Computed values

| compound | system | method | remark | adsorption energy before reaction (negative if bound) [eV] | reaction energy (from the separated reactants to the separated products) [eV] | reaction energy (from the separated reactants to the adsorbed products, before desorption) [eV] | desorption energy of the gaseous product [eV] |
|---|---|---|---|---|---|---|---|
| α-cristobalite SiO2(101) with 4.9 single silanols per nm² | reaction O-Fe(C5H5)* + H2 → O-FeH* + CpH (co-reactant's ligand exchange; following O-H* + FeCp2 → O-Fe(C5H5)* + CpH; the grafted Fe is bonded to one O and one OH of the surface), 1.63 nm² cell | RPBE//r2SCAN+rVV10 | not checked against measurements | 0.19 | 0.89 | 0.37 | 0.52 |